Calculations on the Nb6Mo3O18(SeO3)4(SeO4)2(0 0 1) surface in C2 with HSE06, as a correction to r2SCAN+rVV10 yield an ionisation energy by HSE06 of 9.86 eV. Calculations on HgBeO2 in Cccm with r2SCAN+rVV10 yield a density of 6.15 g/cm³ and a cohesive energy of 4.10 eV/atom. Calculations on the complex of 3-fold coordinated F with an adjacent Si atom in HfO2 at a chemical potential offset Δμ(O) = −3 eV with VASP (PBEsol, Makov-Payne) yield a depth of the first electron of 0.377 eV, an optical depth of the first electron of 2.12 eV and a binding energy of 0.346 eV. With BEEF-vdW, we obtain for ScV2Al20 in Fd-3m a density of 3.05 g/cm³ and a states at Fermi level of 0.36 per eV per atom. With DFT (r2SCAN), we obtain for ScTaN2 in P6_3/mmc a bulk modulus of 293 GPa. With VASP (PBE), we obtain for a 10-µm-thick wurtzite AlGa3N4 drift layer doped at 2×10¹⁵ cm⁻³ a breakdown voltage of 2120 V, a peak field at breakdown of 2.32 MV/cm, a log10 of the tunnelling current at breakdown of -4.49 A/cm² and a field at which electrons ionise 10⁴ times per cm of 3.73 MV/cm. With r2SCAN+rVV10, we obtain for CaCuAs in P63/mmc a computed least direct gap of 0.96 eV. Calculations on LiRaAl4O6N in P6_3mc with DFT (r2SCAN) yield a density of 4.73 g/cm³, an energy above competing phases of 47 meV/atom and a cohesive energy of 5.91 eV/atom.